Calculated properties

| Formula | Symmetry | Case | Theory | Result |
|---|---|---|---|---|
| B9 C2 N9 | R3m | temperature: 300 | Boltzmann equation in r2SCAN | avg. lattice thermal conductivity (LTC) at 300 K with the r2SCAN meta-GGA 688.9 W/mK; mean phonon Γ/ω at 300 K (r2SCAN BTE) 0.04 % |
| thoreaulite (SnTa2O6) | - | temperature: 300 | Boltzmann equation in r2SCAN | avg. lattice thermal conductivity (LTC) at 300 K with the r2SCAN meta-GGA 3.2 W/mK; κ_lat along the lowest-conductivity axis (T = 300 K, BTE, r²SCAN) 2.57 W/mK; max-to-min anisotropy ratio of the phonon thermal conductivity at 300 K from r²SCAN BTE calculations 1.65; mean phonon Γ/ω (r2SCAN, 300 K) 3.1 %; fraction of the phonon thermal conductivity carried by interband tunneling at 300 K (r2SCAN BTE) 14.80 % |
| Be2B2O5 | Cmc21 | temperature: 300 | Boltzmann equation in r2SCAN | avg. lattice thermal conductivity (LTC) at 300 K with the r2SCAN meta-GGA 64.4 W/mK; κ_lat along the lowest-conductivity axis (T = 300 K, BTE, r²SCAN) 44.22 W/mK; max-to-min anisotropy ratio of the phonon thermal conductivity at 300 K from r²SCAN BTE calculations 1.99; mean phonon Γ/ω at 300 K (r2SCAN BTE) 0.40 %; fraction of the phonon thermal conductivity carried by interband tunneling at 300 K (r2SCAN BTE) 1.00 % |
| Ga2 P4 Sn1 Zn1 | I-4 | temperature: 300 | Boltzmann equation in r2SCAN | avg. lattice thermal conductivity (LTC) at 300 K with the r2SCAN meta-GGA 47.8 W/mK; κ_lat along the lowest-conductivity axis (T = 300 K, BTE, r²SCAN) 46.89 W/mK; max-to-min anisotropy ratio of the phonon thermal conductivity at 300 K from r²SCAN BTE calculations 1.03; mean phonon Γ/ω at 300 K (r2SCAN BTE) 0.46 %; fraction of the phonon thermal conductivity carried by interband tunneling at 300 K (r2SCAN BTE) 0.16 % |
| cesium metavanadate | Pbcm | temperature: 300 | Boltzmann equation in r2SCAN | avg. lattice thermal conductivity (LTC) at 300 K with the r2SCAN meta-GGA 0.91 W/mK; κ_lat along the lowest-conductivity axis (T = 300 K, BTE, r²SCAN) 0.44 W/mK; max-to-min anisotropy ratio of the phonon thermal conductivity at 300 K from r²SCAN BTE calculations 3.80; mean phonon Γ/ω at 300 K (r2SCAN BTE) 7.78 %; fraction of the phonon thermal conductivity carried by interband tunneling at 300 K (r2SCAN BTE) 21.99 % |
| Li1 Mo2 Se6 V1 | P63/mcm | temperature: 300 | Boltzmann equation in r2SCAN | avg. lattice thermal conductivity (LTC) at 300 K with the r2SCAN meta-GGA 8.8 W/mK; κ_lat along the lowest-conductivity axis (T = 300 K, BTE, r²SCAN) 0.65 W/mK; max-to-min anisotropy ratio of the phonon thermal conductivity at 300 K from r²SCAN BTE calculations 19.92; mean phonon Γ/ω at 300 K (r2SCAN BTE) 1.90 %; fraction of the phonon thermal conductivity carried by interband tunneling at 300 K (r2SCAN BTE) 2.85 % |
| Be5 Pd1 Te6 | P42/mmc | temperature: 300 | Boltzmann equation in r2SCAN | avg. lattice thermal conductivity (LTC) at 300 K with the r2SCAN meta-GGA 24.3 W/mK; κ_lat along the lowest-conductivity axis (T = 300 K, BTE, r²SCAN) 9.03 W/mK; max-to-min anisotropy ratio of the phonon thermal conductivity at 300 K from r²SCAN BTE calculations 3.55; mean phonon Γ/ω at 300 K (r2SCAN BTE) 0.32 %; fraction of the phonon thermal conductivity carried by interband tunneling at 300 K (r2SCAN BTE) 0.79 % |
| Lu4SnGe2O12 | C2/m | temperature: 300 | Boltzmann equation in r2SCAN | avg. lattice thermal conductivity (LTC) at 300 K with the r2SCAN meta-GGA 12.6 W/mK; κ_lat along the lowest-conductivity axis (T = 300 K, BTE, r²SCAN) 11.46 W/mK; max-to-min anisotropy ratio of the phonon thermal conductivity at 300 K from r²SCAN BTE calculations 1.20; mean phonon Γ/ω at 300 K (r2SCAN BTE) 1.25 %; fraction of the phonon thermal conductivity carried by interband tunneling at 300 K (r2SCAN BTE) 3.29 % |